Crystal; Symmetry; Method; aa component of the lattice thermal conductivity tensor at 600 K (BTE with r2SCAN force constants) [W m-1 K-1]; κ_lat,b (600 K, BTE, r2SCAN) [W m-1 K-1]; Lattice thermal conductivity along [001] at 600 K obtained by solving the BTE with r2SCAN force constants [W m-1 K-1]; Phonon mean free path at 50% cumulative lattice thermal conductivity at 600 K (BTE, r2SCAN) [nm]; Direction-averaged phonon thermal conductivity of the isotopically pure crystal at 600 K from the Boltzmann transport equation with r2SCAN [W m-1 K-1]; Four-phonon scattering rate of heat-carrying phonons normalized to their total rate at 600 K (Boltzmann equation, r2SCAN functional) [%]
LaYO4; Cm; r²SCAN; 4.42; 4.36; 3.38; 14.1; 4.07; 9.2
calcium ferrite-type magnesium aluminate; -; r²SCAN; 3.48; 8.39; 3.88; 2.9; 5.27; 17.6
rock-salt SrO; Fm-3m; r²SCAN; 5.91; 5.91; 5.91; 39.7; 5.91; 20.0
LiNbO3-type magnesium titanate; R3c; r²SCAN; 6.22; 6.22; 5.83; 12.3; 6.11; 8.2